DFT results

crystal; symmetry; system; method; remark; CBM effective mass [mₑ]
Pb5MgSe6; C2/m; -; EV93; doubtful; 0.22
KScC2O6; R-3; on the lattice of KTlC2O6; DFT-HSE06; -; 1.29
CdH12TeO9; R3; at 3 GPa; DFT-HSE06; doubtful; 1.65
SiAsS3; C2/m; -; vdW-DF-cx; doubtful; 0.59
RbNa2Tl3I6; C2/m; -; DFT-PBEsol; -; 0.36
C6I6; P21/c; -1.5% biaxial strain in the (001) plane; r²SCAN+D3(BJ); -; 0.63
C2Cl4N3P; Cmcm; -2% uniaxial strain along [001]; HSE06+D3; doubtful; 4.02
C6H18BGaO; P21/c; at 1 GPa; r²SCAN+D3(BJ); -; 0.88
C8H6BrN3O2; P-1; -1.2% biaxial strain in the (001) plane; r²SCAN+rVV10; doubtful; 3.90
Rb2PbTe2; Ibam; -; DFT-HSE06; doubtful; 0.91
C34H20F4O2; P-1; at 6 GPa; rVV10; doubtful: the cell isn't fully relaxed; 1.66
ordered Mg0.5Cd0.5Se; P-4m2; -; MS0; -; 0.18
Ag3AsS4; Pmn21; -1% biaxial strain in the (100) plane; DFT-r2SCAN; -; 0.17
MgHg5Se6; R32; -; MGGAC; -; 0.08
H8N2ClF; F-43m; at 7.5 GPa; DFT-HSE06; -; 0.43
CF-type CaAl2O4; -; at 16 GPa; EV93; -; 0.88